RPBE run on ordered Hg₀.₈Zn₀.₂Se (R3m), (112̄0) slab, 6.4 Å film finished: IP = 5.11 eV
r2SCAN run on NiAl3 (P21/m), (010) surface, 7.2 Å film (remark: doubtful: it includes the strain energy of another functional's geometry) finished: E_surf = 1.30 J/m2
PBEsol run on GaSbTe₃, nanosheet finished: density of states N(E) averaged over approximately EF ± 0.4 eV = 0.309 states/eV per atom
r2SCAN run on ordered TiGe₀.₇₅Si₁.₂₅ (C2), neutral V_Ti center (site 2 of 3), 36-atom cell, from the pure elements finished: energy of formation = 3.70 eV
vdW-DF run on Pd₃P₂S₈ (P3̄m1), nanosheet, 3 layers finished: electron affinity = 4.62 eV
PBE run on Li₂AgSb (lithium silver antimonide) (Cmcm), Te_Sb center, 1 in 8 (remark: doubtful) finished: net spin magnetic moment per cell = 0.183 Bohr magnetons, largest atomic spin magnetic moment = 0.005 Bohr magnetons
optB88-vdW run on WIr₃O₈ (tungsten iridium oxide) (R3̄), N_O center (next to 3 Ir), 12.5% N finished: density of states N(E) averaged over approximately EF ± 0.4 eV = 0.255 states/eV per atom
PET-OMAD-S (machine-learned potential) run on ZnCdAl4Se8 (C2) finished: polycrystalline transverse sound velocity = 2.234 km/s, ΘD (elastic) = 254.8 K
HSE06@PBE run on Zn3S2Se (Cc) finished: calculated Eg (direct) = 3.211 eV
PET-MAD-S 1.6 (machine-learned potential) run on SrCdF₄ (strontium cadmium fluoride) (R3̄m) finished: elastic stiffness constant C44 = 38.81 GPa, Poisson's ratio (Voigt–Reuss–Hill average) = 0.348, longitudinal sound speed in the polycrystalline material = 5.005 km/s, polycrystalline transverse sound velocity = 2.419 km/s, ΘD (elastic) = 332.0 K
LDA run on Sn2BiSb3Te8 (Pm), sheet, 2 layers finished: electron affinity = 4.54 eV
PBEsol+D3(BJ) run on zinc-blende GaP (F-43m), neutral Ga-on-P antisite, 32-atom cell, P-rich finished: energy of formation = 3.41 eV